DFT results

At the detailed balance with unit sticking on optB88-vdW//rev-vdW-DF2 level, (CH₃)₃CNH₂/t-MoSi₂(112) (Si-terminated) (remark: the same calculation in rev-vdW-DF2 missed its lab check on binding energies) shows a log10 of the desorption rate constant in s⁻¹ at 200 °C of 3.3, a log10 of the desorption rate constant in s⁻¹ at 300 °C of 5.6 and a log10 of the desorption rate constant in s⁻¹ at 400 °C of 7.3.
At the detailed balance with unit sticking on optB88-vdW//rev-vdW-DF2 level, Mo(110) with adsorbed CH₃F (remark: the same calculation in rev-vdW-DF2 missed its lab check on binding energies) shows a log10 of the desorption rate constant in s⁻¹ at 200 °C of 11.1, a log10 of the desorption rate constant in s⁻¹ at 300 °C of 11.6 and a log10 of the desorption rate constant in s⁻¹ at 400 °C of 12.0.
According to detailed balance with unit sticking on optB88-vdW//rev-vdW-DF2, cyclo[CH(CH(CH3)2)CH2CH2CH(CH3)CH2CH2] adsorbed on Ru(10-11) (remark: the same calculation in rev-vdW-DF2 missed its lab check on binding energies) has a log10 of the desorption rate constant in s⁻¹ at 200 °C of 1.8, a log10 of the desorption rate constant in s⁻¹ at 300 °C of 4.4 and a log10 of the desorption rate constant in s⁻¹ at 400 °C of 6.3.